Simulation summary

Formula	Case	Theory	Remark	net spin moment, q = -1 [μ_B]	d(As–N), shortest bond of the As atom, q = -1 [Å]	Atomic charge of As in the intrinsic atomic orbital basis, charge state -1 [e]	Highest Hirshfeld atomic spin density, on As, q = -1 [μ_B]
Si dangling bond (backed by two C and one N) with As substituted for the Si, near the interface of nitrided SiO2 on 4H-SiC(11-20)	4H-SiC side, 0.7 Å from interface no. 2	HSE06	one site in one model	1	1.938	0.45	0.49